Simulation summary

[the study of a defect in DD-RSH-CAM (with r2SCAN+rVV10's lattice and size correction)] monoclinic Ag₂HgGeTe₂Se₂ in C2, Ag(Hg): DD-RSH-CAM acceptor transition level of the defect relative to the valence band maximum = 0.05 eV, deepest defect level from the nearest band edge (DD-RSH-CAM) = 0.05 eV
[the study of a defect in DD-RSH-CAM (with r2SCAN+rVV10's lattice and size correction)] Ag2HgSnTe3S in Cm, Hg vacancy: DD-RSH-CAM acceptor transition level of the defect relative to the valence band maximum = 0.35 eV, deepest defect level from the nearest band edge (DD-RSH-CAM) = 0.35 eV
[the study of a defect in DD-RSH-CAM (with r2SCAN+rVV10's lattice and size correction)] cubic Cs₂LiTbCl₆ (cesium lithium terbium chloride) in Fm-3m, V(Cl) (remark: 4f levels left out): DD-RSH-CAM acceptor transition level of the defect relative to the valence band maximum = 7.16 eV, deepest defect level from the nearest band edge (DD-RSH-CAM) = 2.08 eV, DD-RSH-CAM donor ionisation energy E_CBM − ED of the anion vacancy = 2.08 eV
[the study of a defect in DD-RSH-CAM (with r2SCAN+rVV10's lattice and size correction)] monoclinic Ag₂HgGeTeS₃ in Cm, V(Ag): DD-RSH-CAM acceptor transition level of the defect relative to the valence band maximum = 0.10 eV, deepest defect level from the nearest band edge (DD-RSH-CAM) = 0.10 eV